First-principles data

Crystal, Symmetry, Theory, Calculated band gap [eV]
trigonal MoHf₂Se₃Te₃, P3m1, SG4, 0.00